formula  space group  case  method  remark  result
TiSnSe4  P-3m1  Sb(Ti), 1 out of 6  r2SCAN+D3(BJ)+SOC  -  computed electronic gap between occupied and empty levels 0.000 eV
sulphotsumoite (Bi3Te2S)  -  Si(Bi) (next to 3 Bi), 1 out of 18  r2SCAN+D3(BJ)  doubtful  substitution energy 1.2 eV
(110)-oriented GeSiC surface  I41md  thickness t = 4.7 Å  GGA-PBEsol  -  ionization potential (IP) 4.0 eV
Ru5Pt3Al8  Pm-3m  -  GGA-PBEsol  doubtful  density of states within about 0.4 eV of the Fermi energy 0.253 states/eV per atom
Mn4CrSe8  R-3m  Se(i)⁰, 26 atoms per supercell  GGA-PBEsol  -  maximum displacement of a host atom from its unrelaxed position 0.284 Å
Tl4ZrS4  C2/m  O(S) (2-fold site), 1 out of 12  DD-RSH-CAM+SOC  -  computed widest DOS gap near the Fermi level E_F 1.632 eV; computed electronic gap between occupied and empty levels 1.632 eV
Pb5Sn2Se7  C2/m  (010) surface, 13.4 Å film  r²SCAN  doubtful: it includes the strain energy of another functional's geometry  surface formation energy 0.3 J m⁻²
(010)-oriented LaCoC2 surface  Cc  thickness t = 8.1 Å  r²SCAN  -  CBM depth below vacuum 2.8 eV
(110)-oriented Sc5Ir4In surface  P4/mmm  thickness t = 6.6 Å  HSE  -  computed energy band gap 0.0 eV
BaSi2  P4332  Ge substituting for Si, 1 in 32  r²SCAN  -  a-axis length 6.744 Å; mean dopant–neighbour distance over the 3 closest atoms 2.522 Å; relative change in mean atomic volume 0.336 %
Cs2SiH6  P-3m1  (11-20) surface, 8.6 Å film  GGA-PBEsol  -  ionization potential (IP) 3.8 eV
CuO  P42/mmc  S(O), 1 out of 16  HSE  doubtful: a missing or small moment may come from starting with too little spin, or none  density of states within about 0.4 eV of the Fermi energy 0.380 states/eV per atom